Calculated properties

| Formula | Space group | Method | Calculated bandgap energy [eV] |
|---|---|---|---|
| TaNi | P4/nmm, tetragonal | HISS | 0.00 |